Calculated properties

Within HSE12s, orthorhombic ordered Cu2MgSi0.5Ge0.5S4 in Amm2, orthorhombic is found to have a calculated energy gap of 2.53 eV.
Within r2SCAN meta-GGA, orthorhombic Mg2CdSSe2 in Imm2, orthorhombic is found to have a crystal density of 3.760 g/cm³, a ⟨dNN⟩ of 2.504 Å, a cell parameter a of 4.191 Å, a cell length b of 12.52 Å, a unit-cell edge length c of 5.907 Å and a mean distance d_avg of the 4 nearest atoms from the Mg site of 2.536 Å.
Within PET-OMAD-S (machine-learned potential), monoclinic ordered Zn0.5Mg0.5Se in Cm, monoclinic (Cm site ordering) is found to have a Voigt–Reuss–Hill shear modulus of 18.39 GPa, a VRH Young's modulus of 49.48 GPa, a highest zone-center phonon frequency of the computed cell of 320.2 1/cm, an energy relative to the Pmc21 ordering of 2.880 meV/atom, an isotropic Poisson ratio (VRH) of 0.345 and an aggregate compressional wave velocity VP of 4.281 km s⁻¹.
Within DFT (PBEsol), trigonal Al2CuCo3 in P3m1, trigonal (under an applied pressure of 1.5 GPa) is found to have a cell parameter a of 2.596 Å, a unit-cell edge length c of 11.88 Å, a crystal density of 7.048 g/cm³, a ⟨dNN⟩ of 2.449 Å, a shortest Cu–neighbor distance in the first coordination shell of 2.513 Å and a longest Cu bond length in the first coordination shell of 2.596 Å.